{"formula": "Cu9In2Ge (copper indium germanide)", "sg": "No. 139", "case": "56% unlike-species pairs, I4/mmm ordering", "xc": "PBEsol", "formation energy [eV/atom]": 0.01}
{"formula": "P4Sc5Se", "sg": "No. 71", "xc": "PBEsol", "formation energy [eV/atom]": -1.62}
{"formula": "Fe-Co-Pt compound FeCo2Pt", "sg": "No. 123", "xc": "MACE-MPA-0 (machine-learned potential)", "formation energy [eV/atom]": -0.10}
{"formula": "SbScTe", "sg": "No. 129", "xc": "LDA", "formation energy [eV/atom]": -0.93}